- Y3GeTe2 (Immm, orthorhombic), (100) surface, t_film = 6.3 Å: LDA near-Fermi-level density of states (DOS, window half-width ≈ 0.2 eV) 0.780 states/eV per atom
- CrB-type YSi, Pt-on-Y substitution, 6.25% Pt doping: GGA-PBEsol near-Fermi-level density of states (DOS, window half-width ≈ 0.4 eV) 0.530 states/eV per atom
- AlInAsSb (R3m, rhombohedral), neutral As-site vacancy (next to 3 Al and 1 In), simulation box of 32 atoms: r²SCAN mean outward relaxation of the nearest neighbours around the defect -0.161 Å, max. displacement of host atoms 0.967 Å
- 6R-TaS2 (R3m), Cd substituting for Ta (site 2 of 2), 1 in 8: TM (remark: doubtful: it includes the strain energy of another functional's geometry) energy of substitution 4.14 eV
- high-pressure cubic PdF2, Sb-on-Pd substitution, 1/8 substitution: r²SCAN energy of substitution -3.17 eV
- Cu2UGe2 (I4/mmm, tetragonal), Y-on-U substitution, 1/5 substitution: GGA-PBEsol near-Fermi-level density of states (DOS, window half-width ≈ 0.4 eV) 1.168 states/eV per atom, electron spin polarization in an energy window around E_F 71.70 %, net μ_spin per cell 10.07 Bohr magnetons, maximum local spin moment 2.129 Bohr magnetons
- Ti2Co (Fd-3m), Zr substituting for Ti (6-fold site), 1 in 16: HSE near-Fermi-level density of states (DOS, window half-width ≈ 0.4 eV) 0.642 states/eV per atom
- Hf2Pd9Sn (P4/mmm), Ag substituting for Pd (site 1 of 4), 1 in 18: PET-OMat-S (machine-learned potential) energy of substitution 0.98 eV